formula  theory  remark  electronic dielectric constant  static dielectric constant
amorphous 80.2SiO₂·11.4B₂O₃·8.4Al₂O₃  r2SCAN+rVV10  a learned potential made the glass; the cells have voids  2.14  3.91
amorphous 60SnO₂·17.6Ga₂O₃·22.4HfO₂  r2SCAN+rVV10  a learned potential made the glass  4.10  14.4
amorphous Ta75Ti14Hf11 oxide  r2SCAN+rVV10  a learned potential made the glass  4.51  21.5
amorphous Si₀.₈₉Zr₀.₁₁O₀.₃₄₈N₁.₁₀₁  r2SCAN+rVV10  a learned potential made the glass  4.11  9.88
amorphous 42.7La₂O₃·16.2Nb₂O₅·29.1SiO₂·12Bi₂O₃  r2SCAN+rVV10  a learned potential made the glass  4.07  21.3
amorphous Ge₈Se₆₁S₃₁  r2SCAN+rVV10  a learned potential made the glass  6.23  7.49
amorphous Si₀.₈₆Mg₀.₁₄O₁.₃₅₃N₀.₃₃₈  r2SCAN+rVV10  a learned potential made the glass  2.59  5.41
amorphous Zr51Si49 oxynitride with 33% N  r2SCAN+rVV10  a learned potential made the glass  4.40  16.2
amorphous 70Al₂O₃·30P₂O₅  r2SCAN+rVV10  a learned potential made the glass  2.56  6.45
amorphous 74.3SiO₂·8.6P₂O₅·11.4CaO·5.7Y₂O₃  r2SCAN+rVV10  a learned potential made the glass  2.40  5.72
amorphous 18HfO₂·7TiO₂·75TeO₂  r2SCAN+rVV10  a learned potential made the glass  4.44  21.1
amorphous 75.3HfO₂·17.6Lu₂O₃·7.1TiO₂  r2SCAN+rVV10  a learned potential made the glass  4.28  19.3
amorphous As₅₀Sb₁₄Se₃₆  r2SCAN+rVV10  a learned potential made the glass  11.0  16.5
amorphous 37Y₂O₃·37SiO₂·16.4TiO₂·9.6HfO₂  r2SCAN+rVV10  a learned potential made the glass  3.66  15.1
amorphous 59.4SiO₂·14.3La₂O₃·26.3MgO  r2SCAN+rVV10  a learned potential made the glass  2.92  10.4
amorphous Si₀.₇₆B₀.₂₄O₁.₅₆₁N₀.₂₁₃  r2SCAN+rVV10  a learned potential made the glass; the cells have voids  2.28  4.00
amorphous Li₃₇.₅P₁₂.₅S₅₀  r2SCAN+rVV10  a learned potential made the glass  4.37  10.1
amorphous Si₀.₆₂Mg₀.₁₇Ba₀.₁₁Al₀.₁O₁.₂₁₅N₀.₃₀₄  r2SCAN+rVV10  a learned potential made the glass  2.81  8.20
amorphous Ti46Ge33Ta21 oxide  r2SCAN+rVV10  a learned potential made the glass  4.07  14.9
amorphous Al73Ta27 oxide  r2SCAN+rVV10  a learned potential made the glass  3.27  10.7
amorphous Ge₇As₃₁Se₆₂  r2SCAN+rVV10  a learned potential made the glass  7.53  10.6
amorphous 78Al₂O₃·22La₂O₃  r2SCAN+rVV10  a learned potential made the glass  3.13  12.1